Calculated properties

We ran scalar-relativistic r2SCAN on a pair of neutral Sr and Lu atoms in vacuum (lowest electronic state found, spin-unrestricted) and found that its net number of unpaired electrons at 1.4 Å is 3, its net number of unpaired electrons at 1.5 Å is 3, its net number of unpaired electrons at 1.6 Å is 3, its net number of unpaired electrons at 1.8 Å is 3, its net number of unpaired electrons at 2 Å is 3 and its net number of unpaired electrons at 2.2 Å is 3.

When the recoil ejection of OH from the surface of amorphous HfO2 with 6.7 OH per nm² (kick along the outward normal to the group OH as a whole, which has 1 O-Hf bond to the surface and whose O lies 0.54 Å below the highest atom, 1.19 nm² cell at 0 K) is calculated with HSE06 on r2SCAN geometries (remark: not checked against measurements; a learned potential made the glass), the unrelaxed removal energy of neutral OH (all atoms fixed) is 5.81 eV.